DFT results

When triclinic Au4AlGa3O8 [P1, no. 1] is calculated with MACE-MPA-0 (machine-learned potential) (remark: doubtful: it relaxed to a cell whose proportions differ from the given one's by over 8%), the bulk modulus B_0 is 40 GPa.
When tetragonal FeSbO4 [I4_1md, no. 109] is calculated with TPSS, the D(E) averaged from about 0.4 eV below to about 0.4 eV above E_F is 0.288 states/eV per atom, the spin polarization around the Fermi energy is -28.45 % and the maximum spin magnetic moment on a single atom is 2.699 Bohr magnetons.